Calculated properties

## amorphous Si3N4 bearing 4.3 NH2 and 4.3 NH nm⁻² compared with amorphous SiO2 bearing 4.1 OH nm⁻², initial uptake of MoCl5 after the inhibitor acetylacetone (enol) (100 Pa; a layer with a one-molecule gap in each cell wherever it stays), gas-phase precursor at a pressure of 10 Pa
transition-state theory on optB88-vdW//r²SCAN+rVV10 (no better than guessing on published processes) results
remark: r2SCAN+rVV10 missed its lab check on sticking probabilities; first steps on ideal surfaces, not a film's selectivity; one patch of a glass that a learned potential made; the slab has a lower form; this approach missed its lab check on selectivity; uptake on Si3N4 may be too high; uptake on SiO2 may be too low
decadic logarithm of the uptake rate ratio r(Si3N4)/r(SiO2) at 400 °C: -6.9
decadic logarithm of the uptake rate ratio r(Si3N4)/r(SiO2) at 550 °C: -6.0